First-principles data

Within LAK + Boltzmann transport with a constant relaxation time, YIrSi (Pnma, #62) (geometry optimized at the r²SCAN level, axis convention b < a < c) (remark: the same calculation in r2SCAN missed its lab check on Hall coefficients for a constant mean free path; the mean Hall coefficient's sign depends on the scattering that is assumed) is found to have an ordinary weak-field Hall coefficient at 295 K (negative if electron-like) (field along a) of 3.10 ×10⁻¹⁰ m³/C, an ordinary weak-field Hall coefficient at 295 K (negative if electron-like) (field along b) of 1.63 ×10⁻¹⁰ m³/C, an ordinary weak-field Hall coefficient at 295 K (negative if electron-like) (field along c) of -3.53 ×10⁻¹⁰ m³/C and an ordinary weak-field Hall coefficient at 295 K (negative if electron-like) (averaged over directions) of 0.398 ×10⁻¹⁰ m³/C.

Within HSE06 + Boltzmann transport with a constant mean free path, OsAl (Pm-3m) (r2SCAN structure) (remark: the same calculation in r2SCAN missed its lab check) is found to have an ordinary weak-field Hall coefficient at 295 K (negative if electron-like) of 1.36 ×10⁻¹⁰ m³/C.

Within r2SCAN + spin-orbit coupling + Boltzmann transport with a constant mean free path, Ti2GaN (P6_3/mmc, #194) (r2SCAN-relaxed structure) (remark: the same calculation in r2SCAN missed its lab check) is found to have an ordinary weak-field Hall coefficient at 295 K (negative if electron-like) (field along a) of -2.76 ×10⁻¹⁰ m³/C, an ordinary weak-field Hall coefficient at 295 K (negative if electron-like) (field along c) of -3.65 ×10⁻¹⁰ m³/C and an ordinary weak-field Hall coefficient at 295 K (negative if electron-like) (averaged over directions) of -3.06 ×10⁻¹⁰ m³/C.

Within PBEsol + Boltzmann transport with a constant mean free path, hexagonal tantalum heminitride (P-31m, #162) (r2SCAN-relaxed structure) (remark: the same calculation in r2SCAN missed its lab check; so anisotropic that a polycrystal's value can lie far from the mean) is found to have an ordinary weak-field Hall coefficient at 295 K (negative if electron-like) (field along a) of -0.697 ×10⁻¹⁰ m³/C, an ordinary weak-field Hall coefficient at 295 K (negative if electron-like) (field along c) of 0.308 ×10⁻¹⁰ m³/C and an ordinary weak-field Hall coefficient at 295 K (negative if electron-like) (averaged over directions) of -0.362 ×10⁻¹⁰ m³/C.

C40 niobium disilicide (P6_222, #180) (r2SCAN-relaxed structure) was studied in LAK + Boltzmann transport with a constant mean free path (remark: the same calculation in r2SCAN missed its lab check; the mean Hall coefficient's sign depends on the scattering that is assumed), where its ordinary weak-field Hall coefficient at 295 K (negative if electron-like) (field along a) equals 1.07 ×10⁻¹⁰ m³/C, its ordinary weak-field Hall coefficient at 295 K (negative if electron-like) (field along c) equals 5.01 ×10⁻¹⁰ m³/C and its ordinary weak-field Hall coefficient at 295 K (negative if electron-like) (averaged over directions) equals 2.38 ×10⁻¹⁰ m³/C.

Within r2SCAN + spin-orbit coupling + Boltzmann transport with a constant mean free path, BaPtSi (P2_13, #198) (r2SCAN-relaxed structure) (remark: the same calculation in r2SCAN missed its lab check) is found to have an ordinary weak-field Hall coefficient at 295 K (negative if electron-like) of 13.4 ×10⁻¹⁰ m³/C.

gamma''-NbNi3 (r2SCAN-relaxed structure) was studied in HSE06 + Boltzmann transport with a constant relaxation time (remark: the same calculation in r2SCAN missed its lab check on Hall coefficients for a constant mean free path), where its ordinary weak-field Hall coefficient at 295 K (negative if electron-like) (field along a) equals 1.04 ×10⁻¹⁰ m³/C, its ordinary weak-field Hall coefficient at 295 K (negative if electron-like) (field along c) equals 2.56 ×10⁻¹⁰ m³/C and its ordinary weak-field Hall coefficient at 295 K (negative if electron-like) (averaged over directions) equals 1.55 ×10⁻¹⁰ m³/C.

Within LAK + Boltzmann transport with a constant relaxation time, hcp Mg (P63/mmc) (r2SCAN structure) (remark: the same calculation in r2SCAN missed its lab check on Hall coefficients for a constant mean free path; a component's sign depends on the scattering that is assumed) is found to have an ordinary weak-field Hall coefficient at 295 K (negative if electron-like) (field along a) of 0.141 ×10⁻¹⁰ m³/C, an ordinary weak-field Hall coefficient at 295 K (negative if electron-like) (field along c) of -0.596 ×10⁻¹⁰ m³/C and an ordinary weak-field Hall coefficient at 295 K (negative if electron-like) (averaged over directions) of -0.104 ×10⁻¹⁰ m³/C.

NbCoSi (Pnma, #62) (geometry optimized at the r²SCAN level, axis convention b < a < c) was studied in PBEsol + Boltzmann transport with a constant relaxation time (remark: the same calculation in r2SCAN missed its lab check on Hall coefficients for a constant mean free path; the mean Hall coefficient's sign depends on the scattering that is assumed), where its ordinary weak-field Hall coefficient at 295 K (negative if electron-like) (field along a) equals -23.0 ×10⁻¹⁰ m³/C, its ordinary weak-field Hall coefficient at 295 K (negative if electron-like) (field along b) equals 1.09 ×10⁻¹⁰ m³/C, its ordinary weak-field Hall coefficient at 295 K (negative if electron-like) (field along c) equals -2.37 ×10⁻¹⁰ m³/C and its ordinary weak-field Hall coefficient at 295 K (negative if electron-like) (averaged over directions) equals -8.09 ×10⁻¹⁰ m³/C.

Within r2SCAN + Boltzmann transport with a constant relaxation time, Li2AuGa (F-43m, #216) (r2SCAN-relaxed structure) (remark: this method missed its lab check on Hall coefficients for a constant mean free path) is found to have an ordinary weak-field Hall coefficient at 295 K (negative if electron-like) of 1.07 ×10⁻¹⁰ m³/C.

Within LAK + Boltzmann transport with a constant mean free path, Ca3Ir4Ge4 (I-43m, #217) (r2SCAN-relaxed structure) (remark: the same calculation in r2SCAN missed its lab check) is found to have an ordinary weak-field Hall coefficient at 295 K (negative if electron-like) of -2.42 ×10⁻¹⁰ m³/C.

Within PBEsol + Boltzmann transport with a constant relaxation time, Ca5Au2 (C2/c) (r2SCAN structure, axes b < c < a) (remark: the same calculation in r2SCAN missed its lab check on Hall coefficients for a constant mean free path; the mean Hall coefficient's sign depends on the scattering that is assumed) is found to have an ordinary weak-field Hall coefficient at 295 K (negative if electron-like) (averaged over directions) of 0.026 ×10⁻¹⁰ m³/C.

YGe3 (Cmcm, #63) (r2SCAN-relaxed structure, c < a < b) was studied in r2SCAN + Boltzmann transport with a constant relaxation time (remark: this method missed its lab check on Hall coefficients for a constant mean free path; so anisotropic that a polycrystal's value can lie far from the mean), where its ordinary weak-field Hall coefficient at 295 K (negative if electron-like) (field along a) equals -1.89 ×10⁻¹⁰ m³/C, its ordinary weak-field Hall coefficient at 295 K (negative if electron-like) (field along b) equals 0.343 ×10⁻¹⁰ m³/C, its ordinary weak-field Hall coefficient at 295 K (negative if electron-like) (field along c) equals 1.84 ×10⁻¹⁰ m³/C and its ordinary weak-field Hall coefficient at 295 K (negative if electron-like) (averaged over directions) equals 0.099 ×10⁻¹⁰ m³/C.

half-Heusler ZrNiBi was studied in r2SCAN + Boltzmann transport with electron-phonon scattering (remark: this method missed its lab check on Hall coefficients for a constant mean free path), where its ordinary weak-field Hall coefficient at 295 K (negative if electron-like) equals -2.92 ×10⁻¹⁰ m³/C and its phonon-limited Hall mobility at 295 K equals 5.5 cm²/(V s).

Mo5As4 (I4/m, #87) (r2SCAN-relaxed structure) was studied in r2SCAN + Boltzmann transport with a constant mean free path (remark: this method missed its lab check; a component's sign depends on the scattering that is assumed; the bands' parts of the mean Hall coefficient nearly cancel, so unequal scattering could change even its sign; so anisotropic that a polycrystal's value can lie far from the mean), where its ordinary weak-field Hall coefficient at 295 K (negative if electron-like) (field along a) equals -2.38 ×10⁻¹⁰ m³/C, its ordinary weak-field Hall coefficient at 295 K (negative if electron-like) (field along c) equals 4.39 ×10⁻¹⁰ m³/C and its ordinary weak-field Hall coefficient at 295 K (negative if electron-like) (averaged over directions) equals -0.119 ×10⁻¹⁰ m³/C.

Within r2SCAN + spin-orbit coupling + Boltzmann transport with a constant mean free path, MgCo6Ge6 (P6/mmm, #191) (r2SCAN-relaxed structure) (remark: the same calculation in r2SCAN missed its lab check; so anisotropic that a polycrystal's value can lie far from the mean) is found to have an ordinary weak-field Hall coefficient at 295 K (negative if electron-like) (field along a) of 3.29 ×10⁻¹⁰ m³/C, an ordinary weak-field Hall coefficient at 295 K (negative if electron-like) (field along c) of -8.54 ×10⁻¹⁰ m³/C and an ordinary weak-field Hall coefficient at 295 K (negative if electron-like) (averaged over directions) of -0.655 ×10⁻¹⁰ m³/C.